orthorhombic SrBi2S4 (Cmcm, #63), arsenic-for-sulfur substitution (next to 4 Bi), 6.25% As doping by GGA-PBEsol -> total magnetic moment per cell 1 Bohr magnetons, maximum spin magnetic moment on a single atom 0.484 Bohr magnetons
kesterite Cu2ZnGeS4, palladium-for-copper substitution (site 1 of 2), 1/8 substitution by optB86b-vdW (remark: doubtful) -> total magnetic moment per cell 0.334 Bohr magnetons, maximum spin magnetic moment on a single atom 0.133 Bohr magnetons
Ba2ScBiO6 (R-3), neutral Li interstitial, 30-atom cell by LDA (remark: doubtful: the moment doesn't fit the electron count, so bands are partly filled on this k-mesh) -> total magnetic moment per cell 0.623 Bohr magnetons, maximum spin magnetic moment on a single atom 0.117 Bohr magnetons
Al6P4AsSb (Pm), neutral P vacancy (site 2 of 4), 48-atom cell by r2SCAN+rVV10 -> total magnetic moment per cell 1 Bohr magnetons, maximum spin magnetic moment on a single atom 0.107 Bohr magnetons
chalcopyrite CuGaSe2 (I-42d, #122), ruthenium-for-copper substitution, 1/10 substitution by r²SCAN -> total magnetic moment per cell 3 Bohr magnetons, maximum spin magnetic moment on a single atom 1.975 Bohr magnetons
Ba2WO5 (Pnma), P substituting for O (site 3 of 4), 1 in 20 by r2SCAN+D3(BJ)-ATM (remark: doubtful) -> total magnetic moment per cell 0.500 Bohr magnetons, maximum spin magnetic moment on a single atom 0.243 Bohr magnetons
KGeVCl6 (P312), neutral K interstitial, 27-atom cell by TASK -> total magnetic moment per cell 7 Bohr magnetons, maximum spin magnetic moment on a single atom 2.408 Bohr magnetons
TmAl3B4O12 (R32), N substituting for O (site 1 of 3), 1 in 24 by GGA-PBEsol -> total magnetic moment per cell 5 Bohr magnetons, maximum spin magnetic moment on a single atom 1.821 Bohr magnetons
tetragonal Cs2ZrBr5I (I4mm, #107), neutral interstitial lithium, cell size N_atoms = 36 by r²SCAN -> total magnetic moment per cell 1 Bohr magnetons, maximum spin magnetic moment on a single atom 0.257 Bohr magnetons
tetragonal ordered Hf0.25Zr0.75O2 (I-42m, #121), tantalum-for-zirconium substitution (site 2 of 2), 1/12 substitution by WC -> total magnetic moment per cell 0.908 Bohr magnetons, maximum spin magnetic moment on a single atom 0.619 Bohr magnetons
monoclinic ordered Mg0.4Zn0.6S0.8Te0.2 (Cm, #8), neutral interstitial copper, cell size N_atoms = 30 by LDA (remark: doubtful: the moment doesn't fit the electron count, so bands are partly filled on this k-mesh) -> total magnetic moment per cell 0.874 Bohr magnetons, maximum spin magnetic moment on a single atom 0.131 Bohr magnetons
hexagonal Ca3BPO3 (P63/mmc, #194), neutral boron vacancy, cell size N_atoms = 48 by SOGGA -> total magnetic moment per cell 3.006 Bohr magnetons, maximum spin magnetic moment on a single atom 0.507 Bohr magnetons